First-principles data

## orthorhombic BiScO3 (space group Pnma, no. 62), (100) slab, 11.7-Å-thick slab
DFT-HSE06 results
mean distance to the nearest neighbour: 2.093 Å
distance between the film's outermost nuclei: 10.61 Å
shortest distance between two atoms: 1.971 Å

## tetragonal BiFeO4 (space group I41md, no. 109), (110) slab, 4.8-Å-thick slab
DFT-r2SCAN results
mean distance to the nearest neighbour: 1.818 Å
distance between the film's outermost nuclei: 4.153 Å
shortest distance between two atoms: 1.688 Å

## rhombohedral Ni9Ti2Zr (space group R-3m, no. 166), (0001) slab, 12.5-Å-thick slab
DFT-r2SCAN results
mean distance to the nearest neighbour: 2.497 Å
distance between the film's outermost nuclei: 10.43 Å
shortest distance between two atoms: 2.445 Å

## tetragonal NiNbSi2 (space group P4/nmm, no. 129), (100) slab, 8.9-Å-thick slab
DFT-PBEsol results
mean distance to the nearest neighbour: 2.395 Å
distance between the film's outermost nuclei: 7.189 Å
shortest distance between two atoms: 2.204 Å